Simulation summary

| compound | symmetry | case | theory | remark | result |
|---|---|---|---|---|---|
| tetragonal GeO2 | - | Si_Ge-V_O associate, +1 charge state, S = 1/2, near-C2v symmetry | HSE | this charge is never the stable one | N↑ − N↓ summed over all Ge atoms 0.53 electrons; N↑ − N↓ summed over all O atoms 0.45 electrons; N↑ − N↓ summed over all Si atoms 0.03 electrons |
| zinc-blende SiGe | F-43m | Mn on Si's site, an ordered alloy, charge -2, spin 5/2, about Td symmetry | DD-PBE0 on HSE06 geometries | - | N↑ − N↓ summed over all Ge atoms 0.30 electrons; N↑ − N↓ summed over all Mn atoms 4.40 electrons; N↑ − N↓ summed over all Si atoms 0.29 electrons |
| monoclinic ZrO2 | P21/c, No. 14 | Ge_Zr-N_O associate, q = 0, S = 1/2, 3-fold coordinated O site with a mean Zr–O distance of 2.09 Å, approximate C1 symmetry | DD-PBE0 on HSE06 geometries | this charge is never the stable one | N↑ − N↓ summed over all Ge atoms -0.01 electrons; N↑ − N↓ summed over all N atoms 0.89 electrons; N↑ − N↓ summed over all O atoms 0.13 electrons; N↑ − N↓ summed over all Zr atoms -0.01 electrons |